With MACE-MPA-0 (machine-learned potential), we obtain for SbBPAs (space group R3m, no. 160) (remark: without LO-TO splitting) a maximum zone-center phonon frequency (no LO-TO splitting) of 392 cm-1.

With PBE, we obtain for Mo<sub>2</sub>Nb<sub>2</sub>CN<sub>3</sub> (space group P2/m, no. 10) (+2% uniaxial strain along [010], other dimensions held) a mean nearest-neighbour distance of 2.191 Å, a shortest C–X distance (X in the first shell) of 2.185 Å and a maximum distance from C to its first-shell neighbors of 2.207 Å.

Calculations on In<sub>6</sub>P<sub>5</sub>As (space group P-4m2, no. 115) with GFN1-xTB (tight binding) (remark: without LO-TO splitting) yield a maximum zone-center phonon frequency (no LO-TO splitting) of 354 cm-1.

With PW91, we obtain for ordered Ge<sub>0.5</sub>Si<sub>0.5</sub>O<sub>2</sub> (space group Cmmm, no. 65) a CBM effective mass of 0.35 m_0.

Calculations on CdY<sub>2</sub>P<sub>2</sub>Br<sub>2</sub> (space group R3m, no. 160) with PET-MAD-S 1.6 (machine-learned potential) yield an atomic volume of 29 Å^3/atom.

With PBEsol, we obtain for W<sub>3</sub>Ta<sub>4</sub>ZrC<sub>8</sub> (space group R3m, no. 160) (-1.6% biaxial strain in the (0001) plane) an atomic volume of 11 Å^3/atom.

In experiments on W2C (hexagonal), the formation enthalpy is -26.4 kJ/mol (298 K). Calculations on W2C (space group Pbcn) with PET-OMat-S (machine-learned potential) yield a ΔE<sub>f</sub> of 0.0 eV/atom.

With PBEsol, we obtain for Os<sub>2</sub>ThGe<sub>2</sub> (space group I4/mmm, no. 139) a bulk modulus B<sub>0</sub> of 182 GPa.